O vacancy with 2 N in place of 2 O beside it near the interface of Al2O3 on As-terminated In0.5Ga0.5As(001), depth 1.0 Å into a-Al2O3 above interface 1, the upper In0.5Ga0.5As(001) face with As termination by r2SCAN (remark: one site in one model; shallow levels aren't counted; includes a wider rearrangement of the stack; its depth differs with its charge) -> defect charge q stable over the whole In0.5Ga0.5As bandgap 0.00 e